Relaxed structures from a DFT study of these cases:
- an S vacancy with added 2 H near the interface of amorphous Al2O3 on monolayer MoS2
- an S vacancy near the interface of amorphous Al2O3 on monolayer MoS2

They can include metastable forms and reference structures, such as a clean host or a free molecule. Learned potentials proposed many of the starting structures, and made any amorphous part.

A periodic cell (Al60H10Mo16O94S31), relaxed in r2SCAN+rVV10:
211
Lattice="12.6898 0 0 0 10.9897 0 0 0 19.6064" pbc="T T T"
S 3.65 1.674 1.498
S 6.842 1.7 1.534
S 2.025 4.41 1.524
S 5.25 4.433 1.515
S 0.484 7.152 1.521
S 3.653 7.164 1.515
S 2.035 9.924 1.49
S 5.294 9.944 1.48
S 0.424 1.694 1.602
S 9.987 1.683 1.56
S 8.404 4.44 1.563
S 11.57 4.433 1.554
S 6.794 7.152 1.561
S 9.972 7.175 1.566
S 8.412 9.913 1.557
S 11.543 9.906 1.57
Mo 3.683 9.064 3.005
Mo 11.563 0.749 3.123
Mo 2.061 0.762 3.063
Mo 5.243 0.771 3.063
Mo 8.4 0.762 3.108
Mo 0.468 3.524 3.134
Mo 3.643 3.503 3.059
Mo 6.811 3.517 3.111
Mo 9.99 3.521 3.119
Mo 2.119 6.188 3.057
Mo 5.152 6.198 3.089
Mo 8.385 6.258 3.124
Mo 11.587 6.264 3.098
Mo 0.486 8.991 3.077
Mo 6.804 9.011 3.097
Mo 9.983 9 3.132
H 3.606 6.286 4.139
H 3.765 7.974 4.291
S 3.648 1.67 4.61
S 0.561 7.153 4.621
S 6.725 7.165 4.646
S 2.092 9.889 4.573
S 5.218 9.935 4.624
S 0.484 1.666 4.663
S 6.804 1.676 4.656
S 9.985 1.681 4.667
S 2.091 4.421 4.659
S 5.193 4.406 4.663
S 8.395 4.426 4.683
S 11.574 4.46 4.66
S 9.994 7.169 4.676
S 8.387 9.917 4.676
S 11.6 9.898 4.669
H 1.985 10.656 6.558
H 8.321 6.987 6.759
H 9.043 2.058 7.084
H 3.207 2.342 7.298
O 2.234 2.649 7.34
O 11.355 3.536 7.327
O 2.278 10.921 7.444
O 10.534 9.169 7.64
O 11.639 6.606 7.678
O 8.505 6.908 7.707
O 12.337 0.661 7.818
O 4.704 2.053 7.765
O 0.744 8.916 7.841
O 9.443 1.671 7.869
O 6.629 4.572 7.995
O 1.059 5.359 8.04
O 3.838 4.802 8.097
Al 11.989 4.917 8.106
Al 1.332 1.326 8.21
Al 11.245 2.052 8.174
Al 10.216 7.575 8.176
Al 11.987 9.892 8.201
Al 0.762 7.164 8.278
O 2.722 7.587 8.288
Al 5.234 3.62 8.393
O 4.54 9.902 8.425
Al 2.179 4.068 8.463
Al 2.515 9.391 8.452
Al 7.112 6.088 8.601
O 5.605 7.148 8.579
Al 5.143 0.624 8.682
Al 3.945 6.429 8.758
O 6.812 1.09 9.114
O 0.486 2.783 9.188
Al 8.526 1.42 9.39
Al 5.523 8.741 9.367
O 2.35 1.12 9.652
O 11.561 4.864 9.843
O 10.874 1.951 9.938
O 10.095 7.254 9.886
O 0.239 7.334 9.989
O 12.01 9.92 9.989
O 9.355 0.062 10.155
O 5.241 3.406 10.188
O 2.609 3.776 10.151
O 6.889 9.362 10.236
O 2.16 9.664 10.222
O 7.593 6.208 10.304
O 4.847 0.56 10.496
O 3.687 6.18 10.516
Al 1.597 2.395 10.64
O 8.007 2.593 10.629
Al 11.764 3.315 10.671
Al 11.524 6.439 10.743
Al 11.217 0.306 10.804
Al 3.116 0.161 10.944
Al 6.188 1.941 10.855
O 4.651 8.581 10.89
Al 0.574 8.873 10.892
Al 3.979 4.468 11.103
Al 8.229 10.123 11.082
Al 8.925 7.173 11.307
O 0.164 0.924 11.381
Al 3.417 7.575 11.634
Al 5.624 9.966 11.746
O 0.478 3.261 11.827
Al 6.827 5.633 11.777
O 9.163 8.859 11.844
O 7.049 0.199 11.989
O 10.544 3.567 12.021
O 2.605 1.689 12.135
Al 8.829 3.148 12.055
O 10.232 6.26 12.092
O 1.757 7.959 12.132
O 12.564 5.728 12.24
O 5.307 4.987 12.281
O 12.046 8.443 12.302
O 3.901 10.364 12.419
O 10.636 10.859 12.492
O 5.859 2.302 12.622
O 2.862 4.406 12.634
O 7.698 4.34 12.677
O 7.73 6.822 12.731
Al 0.748 1.558 12.907
Al 10.55 9.142 13.022
Al 0.994 4.455 13.084
Al 10.937 4.972 13.086
Al 0.457 7.197 13.125
O 8.815 1.829 13.195
O 6.204 9.045 13.187
O 4.005 7.151 13.317
Al 7.077 1.271 13.616
Al 3.202 2.728 13.611
Al 10.314 1.079 13.703
Al 6.079 3.842 13.685
O 1.41 0.055 13.793
Al 3.147 10.844 13.875
Al 3.377 5.618 14.015
O 11.997 1.576 14.077
O 1.471 2.881 14.129
Al 8.102 5.76 14.1
O 1.549 5.904 14.14
Al 4.91 8.414 14.168
O 12.175 4.375 14.298
O 9.632 4.835 14.306
O 4.33 3.91 14.48
O 9.463 8.675 14.464
O 3.739 1.317 14.659
O 12.09 7.18 14.658
O 6.873 2.643 14.819
O 6.549 5.28 14.803
Al 7.489 9.164 14.756
O 6.946 10.928 14.8
O 3.657 9.515 14.936
O 11.709 9.779 14.906
Al 0.256 10.977 15.102
O 9.773 0.46 15.211
Al 12.589 2.86 15.378
O 6.028 8.262 15.501
Al 0.057 5.672 15.656
O 8.459 6.603 15.714
O 3.639 5.894 15.814
Al 10.126 7.158 15.755
Al 9.912 4.376 16.03
Al 12.538 8.405 15.988
Al 10.034 9.828 16.023
O 10.804 2.847 16.221
Al 4.425 4.36 16.247
O 1.144 9.66 16.212
O 0.504 1.325 16.255
Al 4.085 1.463 16.41
O 11.01 5.702 16.394
O 8.249 9.649 16.428
O 0.678 4.145 16.47
Al 2.881 9.553 16.516
Al 7.071 0.047 16.643
Al 7.027 2.781 16.585
Al 7.097 5.54 16.591
O 0.967 7.032 16.614
Al 9.854 1.425 16.678
O 3.358 3.04 16.816
O 8.341 4.161 16.777
O 10.896 8.377 16.768
O 5.74 1.345 16.883
O 5.912 4.116 17.05
O 8.165 1.467 17.141
Al 2.638 6.644 17.115
O 3.013 0.227 17.208
Al 5.575 8.103 17.194
O 3.641 8.167 17.329
O 10.577 0.027 17.476
Al 1.97 3.849 17.611
Al 1.36 0.811 17.68
O 6.326 6.675 17.682
O 5.95 9.815 17.686
H 11.35 10.889 18.058
O 2.62 5.315 18.208
H 5.452 10.251 18.387
O 1.527 2.388 18.555
O 0.328 10.87 18.697
H 0.537 10.005 19.05
H 1.008 2.389 19.381

A periodic cell (Al60H10Mo16O94S31), relaxed in r2SCAN+rVV10:
211
Lattice="12.6898 0 0 0 10.9897 0 0 0 19.6064" pbc="T T T"
S 0.462 7.105 1.437
S 3.676 7.126 1.401
S 6.837 1.596 1.54
S 10.01 1.611 1.547
S 2.057 4.34 1.531
S 5.278 4.306 1.491
S 8.434 4.345 1.529
S 11.609 4.351 1.533
S 6.881 7.112 1.471
S 10.005 7.108 1.524
S 5.23 9.843 1.528
S 2.113 9.867 1.511
S 8.421 9.857 1.526
S 11.554 9.866 1.531
S 0.483 1.62 1.618
S 3.671 1.617 1.551
Mo 5.303 6.222 2.989
Mo 2.037 6.313 2.979
Mo 0.483 8.928 3.034
Mo 3.615 8.852 3.047
Mo 2.098 0.686 3.108
Mo 5.248 0.686 3.098
Mo 8.417 0.686 3.098
Mo 11.588 0.687 3.112
Mo 6.851 3.434 3.092
Mo 0.488 3.465 3.127
Mo 3.683 3.457 3.1
Mo 10.019 3.453 3.095
H 3.665 5.386 3.066
Mo 8.423 6.185 3.077
Mo 11.614 6.205 3.064
Mo 6.839 8.912 3.067
Mo 10 8.937 3.093
H 4.097 7.125 4.025
S 5.284 4.407 4.644
S 11.597 4.404 4.637
S 2.072 4.475 4.633
S 0.544 7.148 4.629
S 6.806 7.103 4.631
S 10.019 7.103 4.634
S 2.074 9.755 4.605
S 5.201 9.779 4.611
S 8.405 9.838 4.649
S 11.608 9.832 4.639
S 0.5 1.605 4.675
S 3.677 1.619 4.654
S 6.833 1.601 4.663
S 10.006 1.616 4.652
S 8.431 4.36 4.652
H 1.897 10.642 6.576
H 8.309 7.004 6.761
H 9.032 2.097 7.094
H 3.2 2.354 7.3
O 2.227 2.661 7.34
O 11.348 3.547 7.329
O 2.256 10.927 7.429
O 10.525 9.178 7.642
O 11.634 6.615 7.681
O 8.499 6.919 7.707
O 12.326 0.67 7.821
O 4.697 2.065 7.767
O 0.735 8.927 7.848
O 9.432 1.689 7.868
O 6.628 4.581 8.005
O 1.054 5.369 8.045
O 3.836 4.813 8.098
Al 11.984 4.926 8.108
Al 1.323 1.337 8.209
Al 11.236 2.062 8.175
Al 10.21 7.583 8.176
Al 11.976 9.901 8.206
Al 0.756 7.173 8.282
O 2.715 7.599 8.292
Al 5.232 3.631 8.396
O 4.526 9.918 8.427
Al 2.179 4.081 8.46
Al 2.507 9.403 8.453
Al 7.106 6.1 8.602
O 5.599 7.161 8.578
Al 5.136 0.638 8.687
Al 3.94 6.441 8.758
O 6.806 1.103 9.117
O 0.477 2.788 9.19
Al 8.521 1.433 9.392
Al 5.512 8.755 9.366
O 2.346 1.129 9.648
O 11.556 4.872 9.845
O 10.866 1.96 9.94
O 10.089 7.26 9.886
O 0.232 7.343 9.992
O 12 9.928 9.993
O 2.604 3.786 10.15
O 9.348 0.072 10.155
O 5.235 3.415 10.191
O 6.879 9.376 10.235
O 2.152 9.675 10.224
O 7.586 6.22 10.306
O 4.841 0.571 10.499
O 3.683 6.189 10.517
Al 1.593 2.404 10.638
O 8.001 2.603 10.633
Al 11.759 3.322 10.672
Al 11.518 6.446 10.744
Al 11.209 0.316 10.806
Al 3.11 0.17 10.945
Al 6.183 1.951 10.859
O 4.643 8.591 10.891
Al 0.567 8.883 10.894
Al 3.974 4.477 11.104
Al 8.22 10.134 11.08
Al 8.92 7.18 11.307
O 0.157 0.932 11.383
Al 3.411 7.583 11.635
Al 5.617 9.976 11.748
O 0.474 3.269 11.828
Al 6.822 5.642 11.78
O 9.154 8.868 11.84
O 7.044 0.208 11.992
O 10.54 3.575 12.024
O 2.599 1.697 12.134
Al 8.826 3.157 12.059
O 10.227 6.269 12.095
O 1.752 7.967 12.135
O 12.558 5.736 12.243
O 5.302 4.996 12.283
O 12.04 8.452 12.306
O 3.895 10.374 12.421
O 10.629 10.867 12.494
O 5.854 2.312 12.625
O 2.858 4.414 12.634
O 7.695 4.35 12.68
O 7.726 6.832 12.733
Al 0.745 1.567 12.908
Al 10.539 9.148 13.017
Al 0.99 4.462 13.086
Al 10.934 4.981 13.088
Al 0.451 7.204 13.127
O 8.811 1.839 13.2
O 6.198 9.054 13.189
O 4.001 7.159 13.318
Al 7.072 1.28 13.618
Al 3.199 2.736 13.611
Al 10.31 1.087 13.707
Al 6.074 3.852 13.688
O 1.407 0.063 13.797
Al 3.143 10.852 13.877
Al 3.373 5.626 14.016
O 11.994 1.583 14.081
O 1.468 2.888 14.13
Al 8.099 5.77 14.102
O 1.545 5.912 14.142
Al 4.906 8.421 14.17
O 12.171 4.382 14.301
O 9.63 4.845 14.309
O 4.325 3.919 14.482
O 9.46 8.687 14.464
O 3.738 1.325 14.658
O 12.084 7.187 14.661
O 6.869 2.653 14.821
O 6.546 5.29 14.805
Al 7.486 9.174 14.758
O 6.945 10.938 14.804
O 3.65 9.52 14.936
O 11.709 9.787 14.913
Al 0.25 0 15.104
O 9.773 0.469 15.217
Al 12.588 2.868 15.382
O 6.024 8.274 15.504
Al 0.055 5.679 15.659
O 8.457 6.614 15.715
O 3.637 5.904 15.815
Al 10.126 7.165 15.758
Al 9.909 4.384 16.033
Al 12.535 8.414 15.987
Al 10.032 9.835 16.023
O 10.801 2.856 16.224
Al 4.419 4.369 16.25
O 1.138 9.673 16.229
O 0.501 1.333 16.26
Al 4.083 1.472 16.411
O 11.008 5.709 16.398
O 8.248 9.658 16.431
O 0.676 4.152 16.474
Al 2.88 9.561 16.518
Al 7.069 0.056 16.648
Al 7.023 2.791 16.588
Al 7.093 5.549 16.592
O 0.965 7.043 16.615
Al 9.852 1.435 16.683
O 3.354 3.048 16.818
O 8.337 4.171 16.779
O 10.894 8.385 16.772
O 5.738 1.354 16.885
O 8.162 1.477 17.145
O 5.908 4.126 17.051
Al 2.636 6.651 17.115
O 3.014 0.234 17.205
Al 5.572 8.112 17.197
O 3.638 8.175 17.33
O 10.581 0.038 17.479
Al 1.965 3.852 17.62
Al 1.358 0.807 17.681
O 6.325 6.685 17.684
O 5.949 9.823 17.693
H 11.337 10.905 18.08
O 2.615 5.323 18.208
H 5.452 10.256 18.396
O 1.519 2.385 18.553
O 0.371 10.856 18.737
H 0.512 9.925 18.913
H 1.061 2.381 19.414

A periodic cell (Al60H10Mo16O94S31), relaxed in r2SCAN+rVV10:
211
Lattice="12.6898 0 0 0 10.9897 0 0 0 19.6064" pbc="T T T"
S 0.353 7.167 1.416
S 6.786 7.159 1.446
S 6.72 1.646 1.524
S 3.576 1.655 1.549
S 9.912 1.653 1.514
S 1.982 4.38 1.514
S 5.149 4.387 1.491
S 8.32 4.385 1.495
S 11.515 4.383 1.493
S 3.582 7.139 1.476
S 9.904 7.163 1.472
S 2.047 9.874 1.543
S 5.12 9.879 1.536
S 8.326 9.914 1.492
S 11.469 9.916 1.501
S 0.398 1.658 1.596
Mo 8.338 6.234 3.035
Mo 11.494 6.245 3.016
Mo 1.904 6.297 2.976
Mo 5.238 6.288 2.996
Mo 0.37 8.964 3.022
Mo 6.76 8.968 3.046
Mo 2 0.725 3.099
Mo 5.151 0.722 3.098
Mo 8.319 0.74 3.069
Mo 11.493 0.734 3.085
Mo 0.404 3.511 3.101
Mo 3.572 3.516 3.091
Mo 6.732 3.492 3.067
Mo 9.917 3.495 3.056
Mo 3.595 8.869 3.1
Mo 9.907 8.988 3.055
H 2.739 7.297 4.142
H 4.403 7.342 4.14
S 3.577 1.663 4.643
S 6.739 1.662 4.64
S 9.907 1.669 4.619
S 8.331 4.408 4.613
S 11.491 4.445 4.599
S 1.997 4.515 4.609
S 5.153 4.487 4.604
S 9.921 7.15 4.591
S 0.37 7.161 4.586
S 6.773 7.155 4.606
S 1.981 9.809 4.586
S 5.16 9.837 4.637
S 8.326 9.895 4.621
S 11.503 9.882 4.616
S 0.4 1.658 4.653
H 1.937 10.637 6.571
H 8.346 6.975 6.755
H 9.058 2.025 7.066
H 3.216 2.344 7.294
O 2.245 2.651 7.339
O 11.382 3.531 7.317
O 2.284 10.916 7.431
O 10.549 9.165 7.64
O 11.654 6.603 7.676
O 8.523 6.904 7.705
O 12.352 0.656 7.817
O 4.719 2.053 7.765
O 0.757 8.914 7.843
O 9.461 1.666 7.862
O 6.647 4.571 8
O 1.076 5.359 8.045
O 3.857 4.803 8.096
Al 12.006 4.913 8.101
Al 1.346 1.325 8.209
Al 11.261 2.05 8.166
Al 10.233 7.571 8.175
Al 11.999 9.889 8.204
Al 0.777 7.161 8.282
O 2.739 7.588 8.289
Al 5.253 3.619 8.391
O 4.551 9.906 8.425
Al 2.2 4.071 8.459
Al 2.53 9.391 8.452
Al 7.129 6.088 8.6
O 5.622 7.15 8.576
Al 5.161 0.627 8.683
Al 3.963 6.429 8.756
O 6.831 1.091 9.113
O 0.499 2.776 9.192
Al 8.547 1.42 9.388
Al 5.537 8.743 9.365
O 2.368 1.117 9.648
O 11.577 4.858 9.839
O 10.884 1.949 9.931
O 10.112 7.249 9.885
O 0.253 7.331 9.991
O 12.023 9.917 9.991
O 2.627 3.776 10.148
O 9.371 0.059 10.155
O 5.259 3.405 10.188
O 6.903 9.363 10.235
O 2.174 9.664 10.222
O 7.608 6.209 10.304
O 4.865 0.56 10.496
O 3.706 6.178 10.515
Al 1.617 2.395 10.638
O 8.025 2.59 10.63
Al 11.784 3.307 10.666
Al 11.54 6.431 10.74
Al 11.229 0.304 10.803
Al 3.134 0.158 10.943
Al 6.207 1.94 10.855
O 4.665 8.58 10.888
Al 0.589 8.871 10.893
Al 3.997 4.466 11.101
Al 8.244 10.121 11.081
Al 8.943 7.169 11.306
O 0.174 0.923 11.382
Al 3.433 7.573 11.632
Al 5.641 9.965 11.746
O 0.497 3.258 11.827
Al 6.845 5.631 11.777
O 9.178 8.856 11.841
O 7.067 0.197 11.991
O 10.564 3.56 12.02
O 2.62 1.686 12.133
Al 8.849 3.145 12.056
O 10.249 6.254 12.091
O 1.774 7.955 12.132
O 12.58 5.724 12.24
O 5.325 4.985 12.282
O 12.063 8.442 12.305
O 3.918 10.363 12.418
O 10.65 10.857 12.493
O 5.877 2.301 12.622
O 2.881 4.402 12.632
O 7.717 4.338 12.677
O 7.748 6.82 12.731
Al 0.765 1.556 12.905
Al 10.564 9.139 13.019
Al 1.012 4.451 13.084
Al 10.956 4.966 13.085
Al 0.473 7.193 13.124
O 8.833 1.828 13.199
O 6.22 9.043 13.187
O 4.023 7.148 13.315
Al 7.094 1.268 13.617
Al 3.22 2.725 13.609
Al 10.331 1.077 13.705
Al 6.096 3.84 13.686
O 1.427 0.052 13.794
Al 3.164 10.841 13.874
Al 3.397 5.614 14.013
O 12.016 1.571 14.081
O 1.49 2.877 14.129
Al 8.122 5.757 14.099
O 1.567 5.901 14.139
Al 4.928 8.41 14.168
O 12.194 4.37 14.3
O 9.652 4.831 14.306
O 4.347 3.907 14.481
O 9.481 8.677 14.464
O 3.759 1.314 14.656
O 12.107 7.176 14.659
O 6.89 2.641 14.82
O 6.569 5.279 14.802
Al 7.508 9.163 14.756
O 6.967 10.926 14.802
O 3.671 9.509 14.933
O 11.73 9.776 14.908
Al 0.271 10.979 15.102
O 9.794 0.458 15.216
Al 12.61 2.857 15.381
O 6.046 8.262 15.502
Al 0.077 5.668 15.656
O 8.48 6.601 15.713
O 3.66 5.895 15.811
Al 10.147 7.154 15.756
Al 9.931 4.373 16.03
Al 12.557 8.402 15.984
Al 10.053 9.824 16.022
O 10.823 2.845 16.223
Al 4.439 4.358 16.25
O 1.159 9.662 16.226
O 0.523 1.321 16.259
Al 4.104 1.461 16.408
O 11.03 5.698 16.396
O 8.268 9.646 16.431
O 0.698 4.142 16.473
Al 2.9 9.549 16.514
Al 7.091 0.045 16.646
Al 7.044 2.779 16.586
Al 7.115 5.537 16.59
O 0.987 7.031 16.612
Al 9.873 1.425 16.682
O 3.374 3.035 16.817
O 8.359 4.159 16.776
O 10.916 8.374 16.77
O 5.758 1.341 16.884
O 5.929 4.115 17.048
O 8.184 1.466 17.144
Al 2.659 6.641 17.112
O 3.036 0.222 17.204
Al 5.595 8.103 17.195
O 3.661 8.165 17.328
O 10.603 0.027 17.477
Al 1.987 3.841 17.62
Al 1.38 0.797 17.682
O 6.348 6.675 17.681
O 5.971 9.814 17.695
H 11.358 10.891 18.079
O 2.644 5.311 18.203
H 5.44 10.261 18.364
O 1.538 2.375 18.553
O 0.393 10.844 18.735
H 0.542 9.916 18.919
H 1.05 2.378 19.398

A periodic cell (Al60H10Mo16O94S31, charge +1, net moment 1 μB), relaxed in r2SCAN+rVV10:
211
Lattice="12.6898 0 0 0 10.9897 0 0 0 19.6064" pbc="T T T"
S 3.704 1.524 1.516
S 6.884 1.503 1.525
S 10.042 1.517 1.545
S 5.315 4.221 1.479
S 8.475 4.256 1.53
S 11.649 4.275 1.541
S 0.556 7.005 1.515
S 3.718 7.012 1.503
S 6.898 6.998 1.482
S 10.051 7.014 1.533
S 8.445 9.745 1.537
S 2.106 9.8 1.483
S 5.288 9.769 1.487
S 11.589 9.773 1.539
S 0.495 1.567 1.609
S 2.115 4.301 1.562
Mo 5.315 6.019 3.01
Mo 0.517 8.856 3.047
Mo 3.655 8.879 3.016
Mo 2.114 0.624 3.081
Mo 5.284 0.596 3.076
Mo 8.45 0.588 3.096
Mo 11.619 0.604 3.112
Mo 6.882 3.33 3.087
Mo 0.535 3.399 3.141
Mo 3.715 3.35 3.076
Mo 10.058 3.358 3.1
Mo 8.457 6.089 3.081
Mo 11.649 6.109 3.086
Mo 2.175 6.15 3.115
Mo 6.836 8.816 3.072
Mo 10.033 8.84 3.102
H 3.823 6.096 4.037
H 3.001 7.553 4.078
S 3.707 1.524 4.632
S 5.301 4.252 4.636
S 0.556 7.043 4.645
S 6.809 6.981 4.615
S 10.045 7.011 4.646
S 5.228 9.714 4.611
S 11.636 9.748 4.649
S 2.099 9.755 4.586
S 0.53 1.534 4.668
S 6.865 1.5 4.651
S 10.036 1.518 4.657
S 2.157 4.321 4.671
S 8.464 4.261 4.652
S 11.626 4.308 4.656
S 8.423 9.736 4.651
H 1.823 10.606 6.601
H 8.318 6.989 6.763
H 9.139 2.364 7.221
H 3.233 2.369 7.288
O 2.253 2.669 7.308
O 11.332 3.588 7.332
O 2.268 10.926 7.397
O 10.529 9.2 7.62
O 4.707 2.077 7.747
O 11.629 6.646 7.673
O 8.499 6.931 7.712
O 12.343 0.686 7.81
O 0.737 8.949 7.83
O 9.477 1.772 7.901
O 6.621 4.601 7.989
O 1.05 5.389 8.031
O 3.825 4.823 8.093
Al 11.978 4.962 8.116
Al 1.352 1.344 8.18
Al 11.32 2.118 8.234
Al 10.207 7.612 8.181
Al 11.977 9.924 8.203
Al 0.762 7.198 8.282
O 2.715 7.615 8.278
Al 5.226 3.646 8.394
O 4.526 9.932 8.424
Al 2.159 4.081 8.453
Al 2.523 9.42 8.455
Al 7.1 6.115 8.61
O 5.592 7.174 8.577
Al 5.139 0.655 8.688
Al 3.931 6.45 8.759
O 6.806 1.128 9.113
O 0.484 2.797 9.12
Al 8.517 1.468 9.386
Al 5.513 8.768 9.37
O 2.355 1.145 9.629
O 11.548 4.913 9.851
O 10.081 7.298 9.889
O 10.916 1.996 9.994
O 0.232 7.371 9.986
O 11.999 9.949 9.986
O 9.355 0.113 10.147
O 2.574 3.793 10.146
O 5.219 3.427 10.184
O 6.881 9.398 10.23
O 2.156 9.693 10.217
O 7.579 6.24 10.311
O 4.839 0.588 10.496
O 3.665 6.204 10.513
Al 1.554 2.4 10.621
O 7.995 2.634 10.635
Al 11.703 3.4 10.734
Al 11.23 0.34 10.815
Al 11.512 6.499 10.756
Al 3.106 0.195 10.945
Al 6.177 1.97 10.861
O 4.645 8.604 10.894
Al 0.572 8.91 10.893
Al 3.95 4.489 11.098
Al 8.221 10.171 11.069
Al 8.904 7.217 11.313
O 0.207 0.92 11.377
Al 3.407 7.599 11.636
O 0.446 3.28 11.819
Al 6.806 5.672 11.785
O 9.145 8.905 11.842
Al 5.614 9.997 11.75
O 7.037 0.236 11.986
O 2.593 1.719 12.13
Al 8.796 3.187 12.073
O 10.501 3.637 12.055
O 10.219 6.324 12.104
O 1.748 7.991 12.133
O 12.546 5.759 12.241
O 5.286 5.013 12.274
O 12.034 8.469 12.294
O 3.89 10.395 12.42
O 10.638 10.892 12.493
O 5.848 2.336 12.626
O 2.84 4.435 12.63
O 7.675 4.383 12.697
O 7.707 6.864 12.738
Al 0.751 1.576 12.911
Al 10.535 9.169 13.016
Al 0.974 4.481 13.08
Al 10.913 5.042 13.111
Al 0.449 7.227 13.125
O 8.801 1.862 13.205
O 6.187 9.081 13.197
O 3.992 7.176 13.321
Al 7.06 1.305 13.621
Al 3.188 2.759 13.603
Al 10.301 1.108 13.705
Al 6.061 3.878 13.686
O 1.404 0.083 13.814
Al 3.141 10.874 13.878
Al 3.356 5.646 14.019
O 11.988 1.603 14.076
O 1.454 2.91 14.124
Al 8.07 5.812 14.117
O 1.531 5.931 14.141
Al 4.893 8.44 14.172
O 12.155 4.409 14.302
O 9.611 4.907 14.327
O 4.312 3.944 14.476
O 9.453 8.708 14.468
O 3.731 1.352 14.656
O 12.077 7.211 14.655
O 6.854 2.681 14.825
O 6.52 5.319 14.819
Al 7.47 9.198 14.758
O 6.934 10.964 14.806
O 3.632 9.537 14.94
O 11.704 9.807 14.907
Al 0.233 0.032 15.106
O 9.769 0.49 15.217
Al 12.574 2.896 15.376
O 6.01 8.292 15.507
Al 0.044 5.707 15.656
O 8.427 6.654 15.735
O 3.615 5.918 15.828
Al 10.101 7.192 15.767
Al 9.897 4.417 16.041
Al 12.521 8.438 15.98
Al 10.019 9.857 16.02
O 10.787 2.886 16.218
Al 4.423 4.391 16.237
O 0.483 1.362 16.265
O 1.112 9.711 16.267
Al 4.075 1.501 16.406
O 10.996 5.743 16.407
O 8.236 9.684 16.434
O 0.664 4.178 16.47
Al 2.862 9.583 16.52
Al 7.06 0.085 16.645
Al 7.014 2.821 16.591
Al 7.078 5.583 16.608
O 0.954 7.073 16.612
Al 9.839 1.466 16.676
O 3.349 3.079 16.821
O 8.326 4.204 16.79
O 10.884 8.414 16.774
O 5.728 1.381 16.893
O 8.153 1.506 17.146
O 5.898 4.154 17.066
Al 2.619 6.673 17.126
O 3.011 0.261 17.204
Al 5.557 8.142 17.198
O 3.623 8.201 17.343
O 10.57 0.073 17.483
Al 1.956 3.882 17.609
Al 1.351 0.827 17.674
O 6.306 6.717 17.707
O 5.938 9.857 17.692
H 11.312 10.954 18.099
O 2.57 5.355 18.238
H 5.365 10.33 18.304
O 1.516 2.411 18.557
H 0.434 9.918 18.732
O 0.411 10.876 18.786
H 0.982 2.426 19.368
